{"compound": "gas-phase dissociative electron attachment e⁻ + SiF3(hmds) → SiF2(hmds) + F⁻", "system": "hmds: bis(trimethylsilyl)amido", "method": "PBE0-D3(BJ)//ωB97X-D3(BJ)", "remark": "not checked against measurements", "thermodynamic threshold energy at 0 K [eV]": 3.55}
{"compound": "indium on the aluminum site near the interface of a-Al2O3 on a-InGaZn4O7", "system": "distance to interface 2 = 0.9 Å, in a-Al2O3, O coordination number 5", "method": "HSE", "remark": "one site in one model", "total spin magnetic moment (q = 0) [Bohr magnetons]": 0.00, "minimum bond length at the In atom (In–O bond), charge state 0 [Å]": 2.012, "IAO charge of the In atom, charge state 0 [e]": 1.24}